Calculated properties

- a 6-atom Nb cluster on α-cristobalite SiO2(101) with 4.9 single silanols per nm², unreacted with the surface: r²SCAN+rVV10 (remark: this method missed its lab check; rests on an intact structure that is metastable against reacting with the surface; the flat form isn't level) heaped or upright minus flat-lying energy difference -2.74 eV
- Sb_6 on clean TiC(100), adsorption only, no surface reaction: GGA-PBEsol (remark: the same calculation in r2SCAN+rVV10 missed its lab check; a larger cell may hold a lower, longer shape) heaped or upright minus flat-lying energy difference 1.12 eV
- Au_6 cluster on a 1T-SnS2 monolayer, adsorption only, no surface reaction: r²SCAN+rVV10 (remark: this method missed its lab check) heaped or upright minus flat-lying energy difference 0.06 eV
- cluster of 4 Sn atoms on adsorbate-free Ge(100) in the p(2×2) buckled-dimer reconstruction, adsorption only, no surface reaction: GGA-PBEsol (remark: the same calculation in r2SCAN+rVV10 missed its lab check; the flat form isn't level) heaped or upright minus flat-lying energy difference 1.12 eV
- Sn_5 on clean RuO2(110), adsorption only, no surface reaction: r²SCAN+rVV10 (remark: this method missed its lab check; the slab's magnetism may be an artefact) heaped or upright minus flat-lying energy difference 1.38 eV
- cluster of 6 Sn atoms on freestanding single-layer MoS2 with one S vacancy per 16 top-layer S sites, adsorption only, no surface reaction: GGA-PBEsol (remark: the same calculation in r2SCAN+rVV10 missed its lab check; the flat form isn't level) heaped or upright minus flat-lying energy difference -0.99 eV
- Ti_3/TiO2(110) (rutile, clean surface), adsorption only, no surface reaction: r²SCAN+rVV10 (remark: this method missed its lab check; rests on an intact structure that is metastable against reacting with the surface; the flat form may be barely stable, or a saddle; depends on the slab's thickness) heaped or upright minus flat-lying energy difference 1.93 eV
- Zn_2 on clean tetragonal W2N(001) (β-Mo2N structure), adsorption only, no surface reaction: GGA-PBEsol (remark: the same calculation in r2SCAN+rVV10 missed its lab check; the surface is metastable, as it has a lower form) heaped or upright minus flat-lying energy difference 0.96 eV
- In_3 cluster on TiN(111) with NH at 100% of the next-layer N sites, adsorption only, no surface reaction: RPBE (remark: the same calculation in r2SCAN+rVV10 missed its lab check; an idealized termination) heaped or upright minus flat-lying energy difference -0.18 eV
- a 5-atom Fe cluster on Pt(111), unreacted with the surface: RPBE (remark: the same calculation in r2SCAN+rVV10 missed its lab check) heaped or upright minus flat-lying energy difference 0.60 eV
- Zn_6 supported on β-Si3N4 (10-10) with 4.5 NH2 per nm² and 4.5 NH per nm², adsorption only, no surface reaction: HSE06+D3(BJ)//r²SCAN+rVV10 (remark: the same calculation in r2SCAN+rVV10 missed its lab check; a lower structure may have been missed; the flat form may be barely stable, or a saddle) heaped or upright minus flat-lying energy difference -1.06 eV
- Ir_2 cluster on the clean m-ZrO2(-111) surface, adsorption only, no surface reaction: rev-vdW-DF2 (remark: the same calculation in r2SCAN+rVV10 missed its lab check; rests on an intact structure that is metastable against reacting with the surface; the heaped form may be barely stable, or a saddle) heaped or upright minus flat-lying energy difference 1.74 eV
- In_5 on OH-covered monoclinic HfO2(-111) (terminal OH: 2.3 nm⁻², bridging OH: 2.3 nm⁻²), adsorption only, no surface reaction: rev-vdW-DF2 (remark: the same calculation in r2SCAN+rVV10 missed its lab check; the flat form isn't level) heaped or upright minus flat-lying energy difference -0.21 eV
- Zn5/Al(111), adsorption only, no surface reaction: GGA-PBEsol (remark: the same calculation in r2SCAN+rVV10 missed its lab check; a larger cell may hold a lower, longer shape) heaped or upright minus flat-lying energy difference 0.40 eV
- Ni_2/ML-MoTe2 (ML = monolayer), adsorption only, no surface reaction: rev-vdW-DF2 (remark: the same calculation in r2SCAN+rVV10 missed its lab check; an atom lies within the surface; rests on an intact structure that is metastable against reacting with the surface; the flat form isn't level) heaped or upright minus flat-lying energy difference -0.04 eV
- Pd_5 on clean NiAl(110), adsorption only, no surface reaction: RPBE (remark: the same calculation in r2SCAN+rVV10 missed its lab check) heaped or upright minus flat-lying energy difference 1.02 eV